With r2SCAN, we obtain for Br2 Ge2 S2 Zn1 (Pm, no. 6) a ΔH$_{f}$ of -0.6 eV atom⁻¹. Calculations on Ag1 Au3 Pd2 (Amm2, no. 38) with r2SCAN yield a ΔH$_{f}$ of -0.1 eV atom⁻¹. Experimentally, AgI (F-43m) has a band gap of 2.8 eV (zincblende). With HSE06, we obtain for zinc-blende AgI a calculated band gap of 2.5 eV. When O7 Sr2 Ta2 (Cmcm) is measured, the band gap is 4.5 eV. With DD-RSH-CAM with spin-orbit coupling, we obtain for O7 Sr2 Ta2 (Cmcm, no. 63) a calculated band gap of 5.7 eV. Calculations on Pd7 Sr1 (P6$_{3}$/mmc, no. 194) with r2SCAN yield a cell volume per atom of 16 Å³ per atom. Calculations on Al1 N4 Na1 Si2 (Pc, no. 7) with r2SCAN yield a magnetic moment per atom of 0.0 μ_B/atom. With r2SCAN, we obtain for Ba24Zr3TcO31F (P4mm) a cell volume per atom of 21 Å³ per atom. With r2SCAN, we obtain for Co1 Mn1 Te2 (P-3m1, no. 164) a calculated band gap of 0.0 eV. Calculations on the (110) surface of C1 O4 Si3 (C2/c, no. 15) with r2SCAN yield a surface energy σ of 1.0 J m⁻². With LDA, we obtain for Ir3 Pd1 Sn4 (P2$_{1}$/c, no. 14) a cell volume per atom of 19 Å³ per atom. Calculations on Ir1 Si2 (Pbca, no. 61) with r2SCAN yield a magnetic moment per atom of 0.0 μ_B/atom. Calculations on Ag1 Bi6 Cl5 S19 Zr6 (P2$_{1}$/m, no. 11) with HSE06 yield a calculated band gap of 1.7 eV. With r2SCAN, we obtain for AcGaO3 (Imma) a calculated E$_{g}$^dir of 3.96 eV. With r2SCAN, we obtain for the (10-11) surface of ordered Li$_{3}$Ba$_{0.5}$Ca$_{1.5}$PN$_{4}$ (P-3m1, no. 164) (remark: perhaps lowered by a distortion) a surface energy σ of 0.8 J m⁻². With r2SCAN+U, we obtain for Cs1 Mo1 O5 Rb2 (I4/mcm, no. 140) a density of 4.13 g/cm3 and a decomposition energy (negative if stable) of 65 meV atom⁻¹. Calculations on α-N$_{2}$O$_{4}$ with r2SCAN+rVV10 yield a hole self-trapping energy of 0.70 eV and a separation between the STH level and the top of the valence band of 1.82 eV.